According to r2SCAN, MgHfAl2 intermetallic (P4/mmm, tetragonal) has a volume of 18 Å³/atom.
According to r2SCAN, Ti2MoRu intermetallic (Fm-3m, cubic) has a volume of 15 Å³/atom.
At the PBEsol level, SrZn2Sn2 (I4/mmm) shows a volume of 24 Å³/atom.
According to r2SCAN, Y2Be9Al8 (R-3m) has a volume of 14 Å³/atom.
At the r2SCAN level, the rhodium tin hydride Rh3SnH (Pm-3m, cubic) shows a volume of 12 Å³/atom.
At the r2SCAN level, Cs2ClF3 (I4mm, tetragonal) shows a volume of 27 Å³/atom.
At the r2SCAN+rVV10 level, Ga4SiS4 (I-4, tetragonal) shows a volume of 22 Å³/atom.
At the r2SCAN level, Sc2TcIn intermetallic (Fm-3m, cubic) shows a volume of 19 Å³/atom.